r2SCAN+rVV10 gives orthorhombic MgBaSe2 (space group Pnma, orthorhombic) a splitting of the top two valence bands of 0.00 eV.
r²SCAN gives tetragonal Pb3Cs4F10 (space group I4/mmm, tetragonal) a splitting of the top two valence bands of 0.39 eV.
r2SCAN+rVV10 predicts that rhombohedral Ba4N2BrCl (space group R-3m, rhombohedral) has a splitting of the top two valence bands of 0.01 eV.
r²SCAN predicts that monoclinic CeLiNaS3 (space group P2_1/m, monoclinic) has a splitting of the top two valence bands of 0.12 eV.
r2SCAN+rVV10 gives monoclinic Ba4Te2SeS (space group P2/m, monoclinic) a splitting of the top two valence bands of 0.00 eV.
r2SCAN+rVV10 gives triclinic C12H10N10Zn (space group P-1, triclinic) a splitting of the top two valence bands of 0.00 eV.
r2SCAN+rVV10 gives orthorhombic TiBa2Se4 (space group Pnma, orthorhombic) a splitting of the top two valence bands of 0.01 eV.
r²SCAN gives trigonal Ba3Li2NaH9 (space group P-3m1, trigonal) a splitting of the top two valence bands of 1.04 eV.
r²SCAN predicts that monoclinic Rh2PdK2O6 (space group C2/m, monoclinic) has a splitting of the top two valence bands of 0.19 eV.
r²SCAN gives orthorhombic BiAu2Na4As (space group Amm2, orthorhombic) a splitting of the top two valence bands of 0.14 eV.
r²SCAN gives trigonal AgYSe2 (space group P-3m1, trigonal) a splitting of the top two valence bands of 0.00 eV.
r²SCAN gives K4Nb8SiO18(PO4)4 (space group P-4m2) a splitting of the top two valence bands of 0.05 eV.